Computed values

According to r2SCAN+D3(BJ)-ATM, Cs2MgNa2O4Zn (space group C2) has a mean electronic relative permittivity of 3.339 and a long-wavelength refractive index (mean over directions) of 1.827.
According to DFT-PBEsol, MgSe4TeZn4 (space group Cm) (remark: doubtful) has a mean electronic relative permittivity of 7.153 and a long-wavelength refractive index (mean over directions) of 2.675.
At the r2SCAN+D3(BJ)-ATM level, Cs3Pd2RbTe4 (space group C2) (under 4 GPa pressure) (remark: doubtful) shows a mean electronic relative permittivity of 6.987 and a long-wavelength refractive index (mean over directions) of 2.643.
According to DFT-PBEsol, Rb2KCu3Cl6 (space group C2/m) has a mean electronic relative permittivity of 2.264 and a long-wavelength refractive index (mean over directions) of 1.505.
At the r2SCAN+D3(BJ) level, B2KO6Ta (space group R-3) shows a mean electronic relative permittivity of 3.175, a long-wavelength refractive index (mean over directions) of 1.782 and a birefringence (extraordinary less ordinary index) of -0.262.
At the DFT-r2SCAN level, Cs3F6Sc (space group I4/m) shows a mean electronic relative permittivity of 2.237, a long-wavelength refractive index (mean over directions) of 1.496 and a birefringence (extraordinary less ordinary index) of 0.010.
According to DFT-r2SCAN, BaBiBrSr (space group R-3m) has a mean electronic relative permittivity of 5.480, a long-wavelength refractive index (mean over directions) of 2.341 and a birefringence (extraordinary less ordinary index) of -0.147.
At the r2SCAN+D3(BJ) level, S3Y2 (space group Fddd) (in the unit cell of Sc2S3) shows a mean electronic relative permittivity of 6.709 and a long-wavelength refractive index (mean over directions) of 2.590. As measured, unstrained S3Y2 (P21/m) has a refractive index of 2.61 (at 589 nm, only one index listed).
According to DFT-PBEsol, Ba3S6Sc2 (space group I4/mmm) (remark: doubtful) has a mean electronic relative permittivity of 6.068 and a long-wavelength refractive index (mean over directions) of 2.463.
According to DFT-PBEsol, Al4As3InP2 (space group Imm2) (remark: doubtful) has a mean electronic relative permittivity of 9.829 and a long-wavelength refractive index (mean over directions) of 3.135.
At the DFT-PBEsol level, CdCl2Tl2 (space group I4/mmm) shows a mean electronic relative permittivity of 5.615 and a long-wavelength refractive index (mean over directions) of 2.370.
At the DFT-PBEsol level, AgPb2S4Y (space group P2/m) (remark: doubtful) shows a mean electronic relative permittivity of 11.60 and a long-wavelength refractive index (mean over directions) of 3.405.
At the DFT-PBEsol level, CdHgMg2Se4 (space group Pm) (under biaxial strain of +1.5% in the (100) plane, other dimensions fixed) (remark: doubtful) shows a mean electronic relative permittivity of 6.464 and a long-wavelength refractive index (mean over directions) of 2.542.
At the AK13 level, MgSeTeZn (space group Cc) shows a mean electronic relative permittivity of 5.024 and a long-wavelength refractive index (mean over directions) of 2.241.
At the r2SCAN+D3(BJ)-ATM level, AgBiBr3Cl3Fr2 (space group Fmm2) shows a mean electronic relative permittivity of 4.234 and a long-wavelength refractive index (mean over directions) of 2.058.
At the SG4 level, Ag2TlBiCl6 (space group R3) shows a mean electronic relative permittivity of 4.488 and a long-wavelength refractive index (mean over directions) of 2.118.
According to DFT-r2SCAN, LuNbS2O2 (space group C2) (remark: doubtful) has a mean electronic relative permittivity of 8.029 and a long-wavelength refractive index (mean over directions) of 2.834.
According to DFT-PBEsol, GeS2Sr (space group Pm) (remark: doubtful) has a mean electronic relative permittivity of 10.10 and a long-wavelength refractive index (mean over directions) of 3.179.
According to DFT-r2SCAN, B2MgS6Sr2 (space group C2/m) has a mean electronic relative permittivity of 4.669 and a long-wavelength refractive index (mean over directions) of 2.161.
According to HLE16, AsCa2Na2P (space group P-4m2) has a mean electronic relative permittivity of 5.045, a long-wavelength refractive index (mean over directions) of 2.246 and a birefringence (extraordinary less ordinary index) of 0.000.
According to DFT-PBEsol, AcClS (space group F-43m) has a mean electronic relative permittivity of 4.873, a long-wavelength refractive index (mean over directions) of 2.208 and a birefringence (extraordinary less ordinary index) of 0.000.
At the DFT (LDA) level, HgMg3Se3Te (space group Amm2) (remark: doubtful) shows a mean electronic relative permittivity of 6.741 and a long-wavelength refractive index (mean over directions) of 2.596.
At the DFT-PBEsol level, Al5P3Se3 (space group Pmm2) (remark: doubtful) shows a mean electronic relative permittivity of 7.356 and a long-wavelength refractive index (mean over directions) of 2.712.
According to DFT-PBEsol, PRbSn (space group R3m) (remark: doubtful) has a mean electronic relative permittivity of 9.321 and a long-wavelength refractive index (mean over directions) of 3.053.
At the DFT (LDA) level, GeMg4O8Si (space group P3m1) shows a mean electronic relative permittivity of 2.973, a long-wavelength refractive index (mean over directions) of 1.724 and a birefringence (extraordinary less ordinary index) of 0.043.
According to DFT-r2SCAN, AlCdGaSSe3 (space group P1) has a mean electronic relative permittivity of 5.711 and a long-wavelength refractive index (mean over directions) of 2.390.
At the r2SCAN+D3(BJ)-ATM level, Ca2MgO6Te (space group C2/m) shows a mean electronic relative permittivity of 3.438 and a long-wavelength refractive index (mean over directions) of 1.854.
According to DFT-PBEsol, O12Pb5Sn3 (space group P1) (under biaxial strain of +1% in the (001) plane, other dimensions fixed) (remark: doubtful) has a mean electronic relative permittivity of 7.372 and a long-wavelength refractive index (mean over directions) of 2.715.
At the DFT-PBEsol level, AsCaLaTe (space group R3m) (remark: doubtful) shows a mean electronic relative permittivity of 10.52 and a long-wavelength refractive index (mean over directions) of 3.244.
At the DFT-PBEsol level, Ca5Mg3Si4 (space group P-43m) (remark: doubtful) shows a mean electronic relative permittivity of 13.29, a mean lattice thermal conductivity at 300 K of 3.827 W/(m K), a mean lattice thermal conductivity at 300 K with a single isotope of each element of 3.869 W/(m K) and a long-wavelength refractive index (mean over directions) of 3.645.
At the DFT-PBEsol level, Au3SSe3Ta (space group R3m) (remark: doubtful) shows a mean electronic relative permittivity of 8.381, a mean lattice thermal conductivity at 300 K of 1.585 W/(m K), a lattice thermal conductivity across the c axis at 300 K of 1.505 W/(m K), a lattice thermal conductivity along the c axis at 300 K of 1.746 W/(m K), a mean lattice thermal conductivity at 300 K with a single isotope of each element of 1.586 W/(m K) and a long-wavelength refractive index (mean over directions) of 2.895.
At the N12 level, ordered Sn0.75Ge0.25O2 (space group P-4m2) (-1% (110) biaxial strain) shows a mean electronic relative permittivity of 3.946 and a long-wavelength refractive index (mean over directions) of 1.986.